{"formula": "cubic aluminum antimonide", "case": "H_i defect, charge state +1", "xc": "DFT-PBEsol", "remark": "rough, as an atom is too loosely held to be harmonic", "spring constant for stretching between hydrogen and the closest aluminum atom [eV/Å²]": 2.6, "spring constant for stretching between hydrogen and the closest antimony atom [eV/Å²]": 7.3, "bond-stretching force constant between hydrogen and each of its 2nd to 3rd closest antimony atoms [eV/Å²]": 0.4, "spring constant along the line from hydrogen to the 4th closest antimony atom [eV/Å²]": 0.3, "bond-stretching force constant between hydrogen and its 2nd closest aluminum atom [eV/Å²]": 0.1, "H–Al stretching force constant for the 3rd to 4th nearest Al atoms [eV/Å²]": 0.2}